According to PBEsol, NbAl (P4/nmm) has a mean atomic volume of 17 Å³/atom. According to r2SCAN+D3(BJ), an isolated sheet of HfS₆SnTi (Cm) (2-layer) (remark: doubtful) has an ionization potential of 6.8 eV. According to MACE-MPA-0 (machine-learned potential), neutral antisite Al on the Ca sublattice (next to 12 Al, 1 Ca and 3 Y) in Al₈Ca₃Y (P3m1) (36-atom supercell, referenced to the pure elements) has a formation energy E_f of 1.2 eV. At the r²SCAN level, Al₂AsGa₃InSb₅ (P1) shows a me* of 0.05 m_e. According to rev-vdW-DF2, SSn₃Te₇Zr (Pm) has a mean atomic volume of 31 Å³/atom. At the HSE06 level, a neutral Ge vacancy (next to 3 Ge, 3 Nb, 2 Si and 2 Ti) in Ge₃NbSiTi (C2) (cell size N_atoms = 36) shows a DOS within ~0.4 eV of EF of 0.285 states/eV per atom. At the HSE06 level, Ge₃SeTe₂ (P3m1) shows a calculated lowest direct bandgap of 1.041 eV. According to r2SCAN+D3(BJ), an Al atom occupying a Si lattice site (site 4 of 4) in C₇Si₄Ti₃ (R3m) (25% Al-doped) (remark: doubtful) has a total spin magnetic moment of the cell of 0.094 Bohr magnetons and a maximum local spin moment of 0.055 Bohr magnetons.